Simulation summary

Compound & Space group & Case & Functional & Remark & Result \\
\hline
Y2AsO2 & I4/mmm & - & SevenNet-l3i5 (machine-learned potential) & without LO-TO splitting & maximum zone-center phonon frequency (no LO-TO splitting) 551 cm^-1 \\
tetragonal CaAl₂Te₄ & #125 & +1% biaxial strain parallel to (001), zero out-of-plane strain & r2SCAN & without LO-TO splitting & maximum zone-center phonon frequency (no LO-TO splitting) 369 cm^-1 \\
cubic LiZrRuAs & #216 & - & PBEsol & without LO-TO splitting & maximum zone-center phonon frequency (no LO-TO splitting) 397 cm^-1 \\
rhombohedral Zn₂Ga₂O₅ & #160 & - & AM05 & - & hole effective mass (harmonic mean over directions) 1.220 m0 \\
monoclinic Sc₂VPd₃ & #10 & - & HSE06 & - & average DOS within approximately ±0.4 eV of the Fermi level 0.504 states/eV per atom; spin polarization around the Fermi energy 4.16 %; max. atomic spin moment ms 2.673 μ_B \\
GdRhH6 & R-3m & - & HSE06 & - & mean atomic volume 8.4 Å^3/atom \\
trigonal NaLiBe₂As₂ & #164 & - & TASK & - & hole effective mass (harmonic mean over directions) 0.359 m0 \\
infinite-layer CaFeO₂ & #123 & - & optB88-vdW+U & - & average DOS within approximately ±0.2 eV of the Fermi level 0.026 states/eV per atom; spin polarization around the Fermi energy 76.80 %; max. atomic spin moment ms 3.719 μ_B \\
tetragonal Ir₂GaAl & #123 & - & revTPSS & - & mean atomic volume 13.5 Å^3/atom \\
monoclinic ZnCdSn₃O₈ & #8 & +0.5% axial strain in the [010] direction & PBEsol+D3(BJ) & - & energy difference ΔE with respect to the unstrained lattice 0.229 meV per atom; uniaxial stress σ (positive in tension) 1.115 GPa \\
half-Heusler NbIrGe & #216 & - & PET-MAD-S 1.6 (machine-learned potential) & - & softest optical mode frequency at q = 0 (negative if unstable) 189.5 cm^-1 \\
cubic CsInH₄ & #216 & - & HSE06 & - & compression modulus 7 GPa \\
cubic Tl₂LiYI₆ & #225 & - & r2SCAN & - & softest optical mode frequency at q = 0 (negative if unstable) -38.66 cm^-1 \\
trigonal CdHgS₂ & #156 & - & HSE06@PBE & - & computed bandgap energy 1.14 eV \\
tetragonal SrPdAl₃ & #107 & - & PET-OMat-S (machine-learned potential) & - & softest optical mode frequency at q = 0 (negative if unstable) 102.0 cm^-1 \\
Rb4ClBr3 & Pm-3m & +2.4% uniaxial strain along [110] & r2SCAN & - & energy difference ΔE with respect to the unstrained lattice 0.986 meV per atom; uniaxial stress σ (positive in tension) 0.330 GPa \\